We ran Boltzmann equation in r2SCAN, with Hf's mass set to 45 on YbHfO3 in Pnma (temperature: 300, mass of: Hf, mass: 45.0) and found that its share of the lattice thermal conductivity that is tunnelling between modes at 300 K by the Boltzmann equation in r2SCAN, with one element's mass changed is 9 %, its share of the heat-carrying phonons' scattering that is by four-phonon collisions at 300 K by the Boltzmann equation in r2SCAN, with one element's mass changed is 15 % and its free path beyond which half of the heat is carried at 300 K by the Boltzmann equation in r2SCAN, with one element's mass changed is 76.9 nm.
When chalcopyrite BeSiAs2 (temperature: 300, mass of: Be, mass: 65.4) is calculated with Boltzmann equation in r2SCAN, with Be's mass set to 65.4, the share of the lattice thermal conductivity that is tunnelling between modes at 300 K by the Boltzmann equation in r2SCAN, with one element's mass changed is 0.0 %, the share of the heat-carrying phonons' scattering that is by four-phonon collisions at 300 K by the Boltzmann equation in r2SCAN, with one element's mass changed is 7 %, the free path beyond which half of the heat is carried at 300 K by the Boltzmann equation in r2SCAN, with one element's mass changed is 224.3 nm, the lattice thermal conductivity along a at 300 K by the Boltzmann equation in r2SCAN, with one element's mass changed is 45.30 W/(m K), the lattice thermal conductivity along b at 300 K by the Boltzmann equation in r2SCAN, with one element's mass changed is 45.30 W/(m K) and the lattice thermal conductivity along c at 300 K by the Boltzmann equation in r2SCAN, with one element's mass changed is 43.20 W/(m K).
We ran Boltzmann equation in r2SCAN+rVV10, with Br's mass set to 103.4 on YOBr in P4/nmm (temperature: 300, mass of: Br, mass: 103.4) and found that its share of the lattice thermal conductivity that is tunnelling between modes at 300 K by the Boltzmann equation in r2SCAN, with one element's mass changed is 2 %, its share of the heat-carrying phonons' scattering that is by four-phonon collisions at 300 K by the Boltzmann equation in r2SCAN, with one element's mass changed is 10 % and its free path beyond which half of the heat is carried at 300 K by the Boltzmann equation in r2SCAN, with one element's mass changed is 7.7 nm.
When BaBiO2Cl in Cmcm (temperature: 300, mass of: Ba, mass: 87.6) is calculated with Boltzmann equation in r2SCAN, with Ba's mass set to 87.6, the share of the lattice thermal conductivity that is tunnelling between modes at 300 K by the Boltzmann equation in r2SCAN, with one element's mass changed is 4 %, the share of the heat-carrying phonons' scattering that is by four-phonon collisions at 300 K by the Boltzmann equation in r2SCAN, with one element's mass changed is 9 % and the free path beyond which half of the heat is carried at 300 K by the Boltzmann equation in r2SCAN, with one element's mass changed is 18.8 nm.
We ran Boltzmann equation in r2SCAN, with Bi's mass set to 138.9 on orthorhombic BiTaO4 (temperature: 300, mass of: Bi, mass: 138.9) and found that its share of the lattice thermal conductivity that is tunnelling between modes at 300 K by the Boltzmann equation in r2SCAN, with one element's mass changed is 18 %, its share of the heat-carrying phonons' scattering that is by four-phonon collisions at 300 K by the Boltzmann equation in r2SCAN, with one element's mass changed is 9 % and its free path beyond which half of the heat is carried at 300 K by the Boltzmann equation in r2SCAN, with one element's mass changed is 7.6 nm.
When YAuO2 in R-3m (temperature: 300, grain: 20, mass of: Au, mass: 63.5) is calculated with Boltzmann equation in r2SCAN, with Au's mass set to 63.5, the share of the lattice thermal conductivity that is tunnelling between modes at 300 K by the Boltzmann equation in r2SCAN, with one element's mass changed is 3 %, the share of the heat-carrying phonons' scattering that is by four-phonon collisions at 300 K by the Boltzmann equation in r2SCAN, with one element's mass changed is 24 %, the free path beyond which half of the heat is carried at 300 K by the Boltzmann equation in r2SCAN, with one element's mass changed is 12.3 nm and the mean lattice thermal conductivity in grains of 20 nm at 300 K by the Boltzmann equation in r2SCAN, with one element's mass changed is 2.98 W/(m K).
We ran Boltzmann equation in r2SCAN, with Al's mass set to 102.9 on AlRh(BO3)2 in R-3 (temperature: 300, grain: 20, mass of: Al, mass: 102.9) and found that its share of the lattice thermal conductivity that is tunnelling between modes at 300 K by the Boltzmann equation in r2SCAN, with one element's mass changed is 1 %, its share of the heat-carrying phonons' scattering that is by four-phonon collisions at 300 K by the Boltzmann equation in r2SCAN, with one element's mass changed is 2 %, its free path beyond which half of the heat is carried at 300 K by the Boltzmann equation in r2SCAN, with one element's mass changed is 124.0 nm and its mean lattice thermal conductivity in grains of 20 nm at 300 K by the Boltzmann equation in r2SCAN, with one element's mass changed is 7.61 W/(m K).
When OsPTe in P21/c (temperature: 300, mass of: P, mass: 75.0) is calculated with Boltzmann equation in r2SCAN, with P's mass set to 75, the share of the lattice thermal conductivity that is tunnelling between modes at 300 K by the Boltzmann equation in r2SCAN, with one element's mass changed is 0.0 %, the share of the heat-carrying phonons' scattering that is by four-phonon collisions at 300 K by the Boltzmann equation in r2SCAN, with one element's mass changed is 3 % and the free path beyond which half of the heat is carried at 300 K by the Boltzmann equation in r2SCAN, with one element's mass changed is 88.6 nm.